Simulation summary

[AM05] In4NAs2P (R3m): density of states within about 0.2 eV of the Fermi level = 0.104 states/eV per atom
[DFT-r2SCAN] ThSi2-type YSi2 (I41/amd), +1.5% uniaxial strain along [100]: density of states within about 0.2 eV of the Fermi level = 0.418 states/eV per atom, energy relative to the unstrained cell = 1.049 meV/atom, uniaxial stress, positive in tension = 1.024 GPa
[DFT-HSE06] LaYHgZn (F-43m): density of states within about 0.2 eV of the Fermi level = 0.878 states/eV per atom, mean Fermi velocity = 3.402 10⁵ m/s, shear modulus (Hill average) = 26.18 GPa, Young's modulus (Hill average) = 68.21 GPa, elastic constant C11 = 82.60 GPa, elastic constant C12 = 45.16 GPa
[DFT-r2SCAN] MoCo2 (Immm), +3% biaxial strain in the (001) plane, other dimensions held: density of states within about 0.2 eV of the Fermi level = 0.741 states/eV per atom, mean Fermi velocity = 3.624 10⁵ m/s, spin polarisation near the Fermi level = -29.74 %, largest spin moment on one atom = 1.539 μB, energy relative to the unstrained cell = 31.38 meV/atom, mean in-plane stress, positive in tension = 12.88 GPa
[rev-vdW-DF2] CoMo2B2 (No. 71), +0.5% (001) biaxial strain: density of states within about 0.2 eV of the Fermi level = 0.538 states/eV per atom
[DFT-PBEsol] ZnRu2La2 (No. 71): density of states within about 0.2 eV of the Fermi level = 0.602 states/eV per atom
[vdW-DF-C09] Ni2CuLa2 (No. 71): density of states within about 0.2 eV of the Fermi level = 0.796 states/eV per atom
[DFT (LDA)] Ba2Al7Sn (P-4m2): density of states within about 0.2 eV of the Fermi level = 0.280 states/eV per atom
[DFT-PBEsol] Sn2Ir (No. 140), using the CoSn2 cell parameters: density of states within about 0.2 eV of the Fermi level = 0.309 states/eV per atom, Drude plasma energy (mean over directions) = 5.487 eV, Drude plasma energy (in the basal plane) = 5.987 eV, Drude plasma energy (along c) = 4.314 eV, resistivity times mean free path, ρλ (mean over directions) = 15.38 10⁻¹⁶ Ω m², resistivity times mean free path, ρλ (in the basal plane) = 13.61 10⁻¹⁶ Ω m²
[DFT-PBEsol] shandite-type In2Ni3Se2, biaxially strained by -2.25% in the (11-20) plane, cell otherwise fixed: density of states within about 0.2 eV of the Fermi level = 0.505 states/eV per atom, energy relative to the unstrained cell = 11.60 meV/atom, mean in-plane stress, positive in tension = -5.351 GPa
[r²SCAN+rVV10] Ir6Y2B (No. 225): density of states within about 0.2 eV of the Fermi level = 0.422 states/eV per atom
[DFT-PBEsol] OsLaSi3 (No. 107), biaxially strained by -3% in the (001) plane, cell otherwise fixed: density of states within about 0.2 eV of the Fermi level = 0.363 states/eV per atom, energy relative to the unstrained cell = 30.73 meV/atom, mean in-plane stress, positive in tension = -9.850 GPa
[N12-SX] NiCu3 (No. 225), using the Cu3Al cell parameters: density of states within about 0.2 eV of the Fermi level = 0.293 states/eV per atom, largest spin moment on one atom = 0.001 μB
[AM05] Ni2RhLu3 (No. 123): density of states within about 0.2 eV of the Fermi level = 0.582 states/eV per atom
[HSEsol+SOC] Ir2CaBaGe6 (No. 38), at 6 GPa: density of states within about 0.2 eV of the Fermi level = 0.298 states/eV per atom
[DFT (LDA)] SrCaSi4 (I-4m2): density of states within about 0.2 eV of the Fermi level = 0.271 states/eV per atom
[DFT-HSE06] ZnCuZr4 (No. 123): density of states within about 0.2 eV of the Fermi level = 0.643 states/eV per atom
[DFT-r2SCAN] GaMg2Zr (No. 139): density of states within about 0.2 eV of the Fermi level = 0.875 states/eV per atom, mean Fermi velocity = 3.686 10⁵ m/s
[DFT-r2SCAN] Cd2YbSb2 (No. 164) (remark: 4f levels left out): density of states within about 0.2 eV of the Fermi level = 1.616 states/eV per atom
[DFT-PBEsol] Y2In (P63/mmc): density of states within about 0.2 eV of the Fermi level = 1.391 states/eV per atom
[DFT-PBEsol] Mn3Nb2Ti (No. 123), uniaxial strain ε = -1% along [100]: density of states within about 0.2 eV of the Fermi level = 0.733 states/eV per atom, spin polarisation near the Fermi level = -9.02 %, largest spin moment on one atom = 0.121 μB, energy relative to the unstrained cell = 1.562 meV/atom, uniaxial stress, positive in tension = -3.672 GPa
[DFT-HSE06] PtSi (Pm-3m): density of states within about 0.2 eV of the Fermi level = 0.258 states/eV per atom, mean Fermi velocity = 11.76 10⁵ m/s
[DFT-PBEsol] Mg2PH (No. 166): density of states within about 0.2 eV of the Fermi level = 0.059 states/eV per atom, elastic constant C11 = 102.1 GPa, elastic constant C12 = 61.05 GPa, elastic constant C13 = 60.97 GPa, elastic constant C33 = 62.31 GPa, elastic constant C44 = 72.96 GPa
[rVV10] ZrTi2S4Se2 (No. 156), -0.5% (0001) biaxial strain: density of states within about 0.2 eV of the Fermi level = 0.218 states/eV per atom, energy relative to the unstrained cell = 0.456 meV/atom, mean in-plane stress, positive in tension = -0.689 GPa